First-principles data

[r²SCAN] Ti at the Σ13 (510)[001] symmetric tilt grain boundary in fcc Cu, substituting on the most compressed Cu site, one solute atom per 0.98 nm² (remark: this method missed its lab check): segregation energy from a substitutional site in bulk Cu (negative if bound) = 0.63 eV